Formula; System; Theory; Remark; ⟨Ca–X⟩ bond length [Å]; Minimum bond length around Ca [Å]; Effective number of neighbours coordinating calcium; Δr_max(Ca) from the ideal site [Å]; ⟨La–X⟩ bond length [Å]; Minimum bond length around La [Å]
perovskite CaTiO3 with 1 Zn for Ti and 2 La for Ca in 8 formula units; lowest arrangement found, stress-free, space group P1; r²SCAN+rVV10; not checked against measurements; 2.481; 2.310; 7.5; 0.32; 2.532; 2.317